Compound, System, Functional, Remark, Isotropic hyperfine parameter a for ²⁷Al [MHz], ²⁷Al dipolar hyperfine coupling b (A_∥ = a_iso + 2b) [MHz]
α-Al2O3, "substitutional Mg on the Al site complexed with substitutional Mg on the Al site, charge +1, spin 3/2, about C1 symmetry, nucleus: Al with 6 O at 1.83 to 2.01 Å, 1.83 Å from the atom with the most spin, mean of 2 alike", HSE06 hybrid DFT, the ground state is unsure; the isotropic part lacks core polarization, -8.26, 0.37
AlN, "substitutional Na on the Al site, charge -1, spin 1/2, about Cs symmetry, nucleus: Al with 4 N at 1.88 to 1.90 Å, 4.57 Å from the atom with the most spin, mean of 2 alike", r2SCAN on HSE06 geometries, the isotropic part lacks core polarization, 0.18, 1.44